Computed values

Al(111) deposited on B2O3(01−11) was studied in r2SCAN+rVV10 (remark: this method failed its lab check), where its separation work equals 0.23 J/m2, its min(W_sep, 2γ_metal) equals 0.23 J/m2 and its angle of contact equals 141 deg.
Within r2SCAN+rVV10, I-42d CdSnAs2(101) on F-43m BP(110) is found to have an ideal work of separation (W_sep) of 0.62 J/m2, a shortest nearest-neighbour distance across the interface of 2.07 angstrom and a potential step due to the interface dipole of -0.42 eV.
Sm(0001) deposited on Ta2Se(001) was studied in r2SCAN+rVV10, where its ideal work of separation (W_sep) equals 1.66 J/m2, its shortest nearest-neighbour distance across the interface equals 2.77 angstrom and its work function difference (Sm minus Ta2Se) equals -0.37 eV.
Within r2SCAN+rVV10, Pt(111) deposited on baddeleyite-type ZrO2(111) (remark: this method failed a lab check: a work of adhesion's change between two substrates) is found to have a separation work of 1.22 J/m2, a min(W_sep, 2γ_metal) of 1.22 J/m2 and an angle of contact of 115 deg.
Within r2SCAN+rVV10, GeSb2Te4(0001) deposited on Sr4As2O(101) is found to have an ideal work of separation (W_sep) of 0.61 J/m2, a shortest nearest-neighbour distance across the interface of 2.65 angstrom and a potential step due to the interface dipole of 1.70 eV.
Within r2SCAN+rVV10, Re(0001) deposited on Ta2C(0001) is found to have a separation work of 5.76 J/m2, a min(W_sep, 2γ_metal) of 5.76 J/m2, an angle of contact of 37 deg and an interface spacing of 2.37 angstrom.
HfN(100) deposited on perovskite CaSnO3(001) was studied in r2SCAN+rVV10 (remark: this method failed a lab check: work of separation), where its ideal work of separation (W_sep) equals 3.28 J/m2.
Cr(110) deposited on S-terminated Ti2SC(0001) was studied in r2SCAN+rVV10, where its separation work equals 3.04 J/m2, its min(W_sep, 2γ_metal) equals 3.04 J/m2, its angle of contact equals 92 deg and its interface spacing equals 1.95 angstrom.
BeS(110) deposited on TlBr(110) was studied in r2SCAN+rVV10, where its ideal work of separation (W_sep) equals 0.35 J/m2, its shortest nearest-neighbour distance across the interface equals 2.24 angstrom and its potential step due to the interface dipole equals 1.07 eV.
Within r2SCAN+rVV10, MnIr(101) deposited on WC(10-10) is found to have an ideal work of separation (W_sep) of 4.97 J/m2, a shortest nearest-neighbour distance across the interface of 1.99 angstrom and a work function difference (MnIr minus WC) of -0.53 eV.
I4/mmm Gd2BiO2(101) on Pmc21 AlGaN2(100) [wurtzite (11-20)] was studied in r2SCAN+rVV10 (remark: this method failed a lab check: work of separation), where its ideal work of separation (W_sep) equals 1.79 J/m2.
rhombohedral BaTiO3(11-20) deposited on Na2Se(110) was studied in r2SCAN+rVV10, where its ideal work of separation (W_sep) equals 1.02 J/m2, its shortest nearest-neighbour distance across the interface equals 2.21 angstrom and its potential step due to the interface dipole equals 0.74 eV.